First-principles data

We ran r2SCAN+rVV10 on PdPS [Pbcn] (at 600 K) and found that its lattice thermal conductivity (a) is 1.7 W/(m K), its lattice thermal conductivity (b) is 13 W/(m K) and its lattice thermal conductivity (c) is 16 W/(m K).
When Co2InSnO6 [R3, #146] (at T = 300 K) is calculated with r2SCAN+U, the lattice thermal conductivity is 14 W/(m K), the isotopically pure lattice thermal conductivity is 14 W/(m K), the lattice thermal conductivity in 100 nm grains is 6.6 W/(m K), the lattice thermal diffusivity is 4.7 mm²/s, the isochoric heat capacity is 2.87 MJ/(m³ K) and the heat capacity weighted anharmonic linewidth percent of frequency is 1.2.